{"compound": "non-crystalline Ga-Zn oxide of metal composition Ga:Zn = 1:1", "system": "Ga atom (bonded to 4 O; 2.68 Å from the defect) at an O vacancy holding one H (charge +1; as H on metal; the missing O was bonded to 2 Ga and 1 Zn; nearest metals Ga at 1.8 Å, Ga at 2.7 Å, Zn at 3.0 Å, Zn at 3.5 Å and Ga at 3.6 Å)", "method": "LAK on r²SCAN geometries", "remark": "such values missed their lab check; a learned potential made the glass", "C_Q (e²qQ/h) of ⁷¹Ga [MHz]": 33.2}
{"compound": "non-crystalline Ga-Zn oxide of metal composition Ga:Zn = 2:1", "system": "Ga atom (neighbours O at 1.84, 1.90 and 1.94 Å; H at 1.56 Å; nearest metal Ga at 2.98 Å; 1.56 Å from the defect) at an O vacancy holding one H (charge +1; as H on metal; the missing O was bonded to 3 Ga; nearest metals Ga at 1.6 Å, Ga at 2.7 Å, Ga at 3.2 Å, Ga at 3.4 Å and Zn at 3.4 Å)", "method": "r2SCAN", "remark": "such values missed their lab check; a learned potential made the glass; the sign means little, as η is near 1", "C_Q (e²qQ/h) of ⁷¹Ga [MHz]": -28.1, "asymmetry parameter η of the electric field gradient tensor": 0.91}
{"compound": "non-crystalline Ga-Zn oxide of metal composition Ga:Zn = 5:1", "system": "Ga atom (bonded to 4 O; 3.79 Å from the defect) at an O vacancy holding one H (charge +1; as H on metal; the missing O was bonded to 3 Ga; nearest metals Ga at 1.6 Å, Ga at 2.0 Å, Ga at 3.0 Å, Ga at 3.1 Å and Zn at 3.3 Å)", "method": "LAK on r²SCAN geometries", "remark": "such values missed their lab check; a learned potential made the glass; includes a lasting rearrangement of the glass", "C_Q (e²qQ/h) of ⁷¹Ga [MHz]": 22.7}
{"compound": "amorphous In-Ga oxide (In:Ga = 1:2)", "system": "Ga atom (bonded to 5 O; 2.80 Å from the defect) at interstitial H (charge -1; as a hydroxyl; nearest metals Ga at 2.4 Å, Ga at 2.5 Å, Ga at 2.7 Å, Ga at 2.8 Å and In at 3.2 Å)", "method": "LAK on r²SCAN geometries", "remark": "such values missed their lab check; a learned potential made the glass; it may ionize in a larger cell; metals trap two of the electrons, and in HSE06 such forms are almost never as stable as charge +1", "C_Q (e²qQ/h) of ⁷¹Ga [MHz]": -22.9}
{"compound": "non-crystalline In-Ga oxide of metal composition In:Ga = 1:1", "system": "Ga atom (bonded to 6 O; 3.74 Å from the defect) at an O vacancy with one H 3.2 Å away (charge -1; as H on metal; the missing O was bonded to 3 In and 1 Ga; the metals nearest to the vacant site are Ga at 1.7 Å, In at 1.8 Å, In at 2.5 Å, Ga at 3.6 Å and Ga at 3.7 Å)", "method": "LAK on r²SCAN geometries", "remark": "such values missed their lab check; a learned potential made the glass; metals trap two of the electrons, and in HSE06 such forms are almost never as stable as charge +1", "C_Q (e²qQ/h) of ⁷¹Ga [MHz]": -14.7}
{"compound": "non-crystalline In-Ga oxide of metal composition In:Ga = 1:5", "system": "Ga atom (bonded to 5 O; 3.71 Å from the defect) at an O vacancy holding one H (charge +1; as H on metal; the missing O was bonded to 3 Ga; nearest metals Ga at 2.0 Å, Ga at 2.1 Å, Ga at 2.2 Å, In at 3.5 Å and In at 3.7 Å)", "method": "LAK on r²SCAN geometries", "remark": "such values missed their lab check; a learned potential made the glass", "C_Q (e²qQ/h) of ⁷¹Ga [MHz]": 13.4}
{"compound": "amorphous In-Ga-Zn oxide (In:Ga:Zn = 1:2:1)", "system": "Ga atom (bonded to 4 O; 3.00 Å from the defect) at an O vacancy holding two H (charge 0; as two H on metals; the missing O was bonded to 2 Ga and 1 Zn; nearest metals Ga at 1.7 Å, Zn at 2.6 Å, Ga at 2.6 Å, Ga at 3.1 Å and Ga at 3.1 Å)", "method": "HSE06 on r²SCAN geometries", "remark": "such values missed their lab check; a learned potential made the glass; includes a lasting rearrangement of the glass", "C_Q (e²qQ/h) of ⁷¹Ga [MHz]": 7.6}
{"compound": "non-crystalline Ga2O3", "system": "Ga atom (bonded to 4 O; 3.27 Å from the defect) at an O vacancy (charge +2; the missing O was bonded to 3 Ga; nearest metals Ga at 2.1 Å, Ga at 2.2 Å, Ga at 3.0 Å, Ga at 3.1 Å and Ga at 3.3 Å)", "method": "r2SCAN", "remark": "such values missed their lab check; a learned potential made the glass", "C_Q (e²qQ/h) of ⁷¹Ga [MHz]": 16.9, "asymmetry parameter η of the electric field gradient tensor": 0.58}
{"compound": "amorphous Ga-Zn oxide (Ga:Zn = 1:2)", "system": "Ga atom (bonded to 5 O at 1.86 to 2.05 Å), defect-free, quenched sample 5", "method": "LAK on r²SCAN geometries", "remark": "such values missed their lab check; a learned potential made the glass", "C_Q (e²qQ/h) of ⁷¹Ga [MHz]": 13.4}
{"compound": "amorphous In-Ga-Zn oxide (In:Ga:Zn = 1:4:1)", "system": "Ga atom (bonded to 5 O at 1.89 to 2.02 Å), defect-free, quenched sample 3", "method": "LAK on r²SCAN geometries", "remark": "such values missed their lab check; a learned potential made the glass", "C_Q (e²qQ/h) of ⁷¹Ga [MHz]": -12.4}
{"compound": "amorphous InGaZnO_x (In/Ga/Zn molar ratio 2/3/1)", "system": "Ga atom (bonded to 4 O; 3.22 Å from the defect) at an O vacancy holding two H (charge 0; as two H on metals; the missing O was bonded to 1 In and 2 Ga; nearest metals Ga at 2.0 Å, In at 2.1 Å, Ga at 2.5 Å, In at 3.0 Å and Ga at 3.4 Å)", "method": "r2SCAN", "remark": "such values missed their lab check; a learned potential made the glass", "C_Q (e²qQ/h) of ⁷¹Ga [MHz]": -19.8, "asymmetry parameter η of the electric field gradient tensor": 0.62}
{"compound": "amorphous InGaZnO_x (In/Ga/Zn molar ratio 3/2/1)", "system": "Ga atom (bonded to 4 O; 3.04 Å from the defect) at an O vacancy (charge +2; the missing O was bonded to 1 In, 2 Ga and 1 Zn; nearest metals In at 2.3 Å, Ga at 2.3 Å, Ga at 2.4 Å, Zn at 2.9 Å and Ga at 3.0 Å)", "method": "LAK on r²SCAN geometries", "remark": "such values missed their lab check; a learned potential made the glass", "C_Q (e²qQ/h) of ⁷¹Ga [MHz]": 8.9}
{"compound": "a-InGaZnO4 model prepared by cooling at 3 K/ps", "system": "Ga atom (bonded to 5 O; to 4 O without the defect; 2.50 Å from the defect) at an O vacancy (charge +2; the missing O was bonded to 2 In and 1 Ga; nearest metals In at 2.0 Å, Ga at 2.1 Å, Ga at 2.5 Å, In at 2.7 Å and Ga at 3.3 Å)", "method": "LAK on r²SCAN geometries", "remark": "such values missed their lab check; a learned potential made the glass; the sign means little, as η is near 1", "C_Q (e²qQ/h) of ⁷¹Ga [MHz]": 17.7}
{"compound": "amorphous InGaZnO_x (In/Ga/Zn molar ratio 1/3/2)", "system": "Ga atom (bonded to 4 O; 3.53 Å from the defect) at an O vacancy with one H 2.2 Å away (charge -1; as H on metal; the missing O was bonded to 3 Ga; the metals nearest to the vacant site are Ga at 1.6 Å, Ga at 1.6 Å, Ga at 2.5 Å, Ga at 3.2 Å and Ga at 3.3 Å)", "method": "LAK on r²SCAN geometries", "remark": "such values missed their lab check; a learned potential made the glass; metals trap two of the electrons, and in HSE06 such forms are almost never as stable as charge +1", "C_Q (e²qQ/h) of ⁷¹Ga [MHz]": 17.1}